Calculated properties

triclinic Al1 Ga1 Se3 Te1 Zn1 in P1 / DFT-PBEsol / heat of formation: -0.61 eV atom⁻¹